r²SCAN-D4/SMD//B3LYP-D4 with 12 explicit outer waters predicts that the aqueous equilibrium [SeO(OH)2] ⇌ [SeO2(OH)]⁻ + H⁺ (remark: the same calculation in ωB97M-V/SMD missed its lab check; the method's mean absolute error on like measurements is 2.6 log units) has a negative base-10 logarithm of the acid dissociation constant at 25 °C of 1.6.